Computed values

HSE12s run on CdCaBaPAs (space group Cmc21, #36) finished: calculated band gap = 1.47 eV
HSEsol run on Li2BrI (space group I-42d) finished: calculated band gap = 5.30 eV